First-principles data

TiMoPtSi3 (space group Amm2) by GGA-PBEsol -> longest Pt–neighbour distance in the first coordination sphere 2.366 Å
Ge6MoTi2 (space group C222, orthorhombic) by LDA (VWN) -> density of states N(E) averaged over approximately EF ± 0.2 eV 0.341 states/eV per atom
chalcopyrite As2GeZn, pressurized to 0.5 GPa by r²SCAN -> bulk modulus 73 GPa
Al6NiTi (space group C2, monoclinic), -2.4% strain applied along the [100] axis by HSEsol -> volume 14.4 Å^3/atom
CaSbTe3 (space group R-3) by PBE0-1/3 -> calculated E_gap 2.58 eV
HfNbMo2N4 (space group P-3m1), P-3m1 order with 33% unlike pairs by PET-OMat-S (machine-learned potential) -> bulk modulus 299 GPa
AuCu4In (space group Cmmm) by AM05 -> density of states N(E) averaged over approximately EF ± 0.2 eV 0.299 states/eV per atom
Ta2GaC (space group P63/mmc), at 15 GPa by r2SCAN+SOC -> density of states N(E) averaged over approximately EF ± 0.2 eV 0.344 states/eV per atom
BiS5Sc3Se (space group P2_1/m, monoclinic) by GLLB-SC -> electron effective mass m* 1.09 m_0
Al2Ta5W (space group P-4m2, tetragonal) by HISS -> volume 16.9 Å^3/atom
AgGe2Ni (space group P2_1/m, monoclinic) by GGA-PBEsol -> density of states N(E) averaged over approximately EF ± 0.2 eV 0.367 states/eV per atom
AuBi2CuSr4 (space group P4/mmm, tetragonal) by MACE-MPA-0 (machine-learned potential) -> E_f -0.66 eV/atom
C6H8As2O4S (space group P2_1/m, monoclinic) by rVV10 (remark: doubtful: two programs disagree under rVV10) -> calculated lowest direct bandgap 1.000 eV
Ge4MoTi2V4W (space group Cm, monoclinic) by r²SCAN -> density of states N(E) averaged over approximately EF ± 0.4 eV 0.637 states/eV per atom
Cs3FH2 (space group P-3m1, trigonal) by HSE -> volume 30.8 Å^3/atom
Ni5U (space group F-43m, cubic), ε_biax = +3% in the (111) plane by GGA-PBEsol -> volume 12.8 Å^3/atom
Ge4La3Rh4 (space group Immm, orthorhombic) by r²SCAN -> longest Ge–neighbour distance in the first coordination sphere 2.507 Å
Mo5N3W (space group P3m1, trigonal), ε_biax = +3% in the (0001) plane by r²SCAN -> density of states N(E) averaged over approximately EF ± 0.2 eV 0.617 states/eV per atom, strain energy 34.89 meV atom⁻¹, mean in-plane stress σ∥ (positive = tensile) 13.71 GPa
AsPTe2S4 (space group P1) by HSE -> calculated lowest direct bandgap 1.484 eV
CsI10P2Rb3 (space group Pmm2, orthorhombic) by r²SCAN (remark: doubtful) -> electron effective mass m* 0.57 m_0
HScSeTe (space group Cmc2_1, orthorhombic) by r2SCAN+D3(BJ) -> electron effective mass m* 0.57 m_0
NiRu3W (space group Cm, monoclinic) by r²SCAN -> density of states N(E) averaged over approximately EF ± 0.2 eV 0.795 states/eV per atom
Zr2CuAsP (space group P3m1), at 10 GPa by GGA-PBEsol -> density of states N(E) averaged over approximately EF ± 0.2 eV 0.474 states/eV per atom
CsF5MnRb (space group Pmmm, orthorhombic) by SevenNet-l3i5 (machine-learned potential) -> bulk modulus 20 GPa